SiSn(001) (space group Fmmm), H-terminated 21.9 Å slab / HSE06 (remark: doubtful: it includes the strain energy of another functional's geometry) / surface energy referenced to the bulk and molecular H2 0.772 J/m2
SnGe3(11-20) (space group R3m), H-terminated 6.3 Å slab / r2SCAN / surface energy referenced to the bulk and molecular H2 0.333 J/m2
SnGe2(100) (space group Imma), H-terminated 8.4 Å slab / HSE06 (remark: doubtful: it includes the strain energy of another functional's geometry) / surface energy referenced to the bulk and molecular H2 0.270 J/m2
SnSi2Ge3(100) (space group C2/m), H-terminated 17.2 Å slab / SevenNet-0 (machine-learned potential) / surface energy referenced to the bulk and molecular H2 0.408 J/m2
GeSi3 (space group Pmmn), (001) surface, 16.4 Å film, hydrogen-capped / PET-OMAD-S (machine-learned potential) (remark: doubtful: the cell's symmetry or starting geometry may have kept it from a lower structure) / surface energy referenced to the bulk and molecular H2 0.497 J/m2
diamond cubic silicon(311), H-terminated 6.6 Å slab / MACE-MPA-0 (machine-learned potential) / surface energy referenced to the bulk and molecular H2 0.352 J/m2
GeSi5 (space group Pmn21), (010) surface, 11.6 Å film, hydrogen-capped / LDA (remark: doubtful: it includes the strain energy of another functional's geometry) / surface energy referenced to the bulk and molecular H2 0.201 J/m2
Ge2Si3 (space group C2/c), (001) surface, 9.3 Å film, hydrogen-capped / PET-MAD-S 1.6 (machine-learned potential) / surface energy referenced to the bulk and molecular H2 0.406 J/m2
Sn2GeSi (space group Pm), (010) surface, 6.4 Å film, hydrogen-capped / r2SCAN / surface energy referenced to the bulk and molecular H2 0.298 J/m2